Computed values

LAK gives orthorhombic NiPt5 [No. 65] a total magnetic moment per atom of 0.50 μB/atom.

rVV10 predicts that C18H19Br2FeN6O3S2 [Cc] has a cell volume per atom of 11.2 Å3/atom.

PBEsol+SOC gives tetragonal Ti2SrEuO6 [No. 121] (at 4 GPa) a total magnetic moment per atom of 0.67 μB/atom.

GGA-PBEsol predicts that 36H-SiC [P3m1] (-2.25% biaxial strain in the (0001) plane, other dimensions held) has an E_strain of 20.95 meV per atom and a direction-averaged in-plane stress σ_ip (positive for tension) of -15.14 GPa.

EV93 gives Fe3Co4Si2 [P-3m1] a total magnetic moment per atom of 1.40 μB/atom.

G0W0+BSE gives monoclinic C7H4BrNO [No. 4] (at 4 GPa) an E_B of the lowest-lying direct exciton of 0.844 eV and a 589 nm refractive index with excitonic contributions included of 1.993.

PBEsol+DMFT gives monoclinic CuZnGa2In2O8 [No. 6] (-2% uniaxial strain along [010]) a largest local d moment surviving at long times in the paramagnet of 0.927 μ_B and a largest equal-time local magnetic moment of any d shell of 0.967 μ_B.

Experimentally, Xe (solid, Fm-3m) has a band gap of 9.28 eV (exciton absorption spectrum). r2SCAN+D4 gives cubic xenon [No. 229] a theoretical smallest valence-to-conduction band gap at the same k-point of 6.935 eV.

HISS gives tetragonal InCuCo [No. 107] a frequency of the lowest Γ-point optical mode (negative values denote imaginary frequencies) of 160.1 cm-1.

GLLB-SC gives orthorhombic ordered In0.75Ga0.25P [No. 38] (+2.25% biaxial strain in the (001) plane, other dimensions held) an average electron effective mass of 0.07 m₀.

GGA-PBEsol predicts that orthorhombic NiCoFeV [No. 47] (remark: doubtful; without LO-TO splitting) has a highest-frequency Γ mode without LO–TO splitting of 289 cm-1.

MACE-MPA-0 (machine-learned potential) gives Li5PS4Cl2 [Amm2] a cell volume per atom of 19.1 Å3/atom.

r2SCAN+D3(BJ) predicts that trigonal VRe2S4Te2 [No. 156] has a cell volume per atom of 21.1 Å3/atom.

r²SCAN predicts that UNi2Si2 [P4/nmm] (remark: not the ground state; doubtful) has a heat of formation of -0.67 eV per atom.

rVV10 gives trigonal Zr2WNbS8 [No. 156] a cell volume per atom of 21.1 Å3/atom.

MS-PBEl predicts that tetragonal AlNi4 [No. 87] has a heat of formation of -0.31 eV per atom.